Computed values

Calculations on CdHg₃Se₄ [P4̄3m] with LDA (remark: doubtful: it includes the strain energy of another functional's geometry) yield a formation energy referenced to the F4̄3m phases of CdSe and HgSe of 3.153 meV/atom.
Calculations on Cd3HgSe4 [P-43m] with PBEsol+D3(BJ) (remark: doubtful: it includes the strain energy of another functional's geometry) yield a formation energy referenced to the F4̄3m phases of CdSe and HgSe of 3.613 meV/atom.